orthorhombic Zn$_{5}$MgNi$_{4}$Sr$_{2}$ (#65) by AM05 → DOS within ~0.4 eV of E$_{F}$ 0.516 states/eV per atom
orthorhombic CuCsBr$_{3}$ (#20), V$_{Cu}^{×}$, simulation box of 40 atoms by HSE06 (remark: doubtful) → theoretical E$_{gap}$ (HOMO-LUMO) 0.471 eV, net μ$_{spin}$ per cell 1 Bohr magnetons
tetragonal PtS (#131), Zr$_{Pt}$, on 1 of 16 sublattice sites by r2SCAN → substitutional energy -1.0 eV
monoclinic PdHfSi (#11) by MACE-MPA-0 (machine-learned potential) → K$_{0}$ 176 GPa